With HSE06, we obtain for interstitial N (N_i) in monoclinic HfO2 in #14 (spin-polarized, total moment 0 μB at charge state +1 and 1 μB at charge state 0, not the lowest-energy structure but a metastable one at charge state 0) (remark: depends on the cell's size; the host also self-traps holes; such values missed their lab check) a photoluminescence linewidth at 0 K for recombination of a valence-band hole with the defect in charge state 0 of 0.54 eV.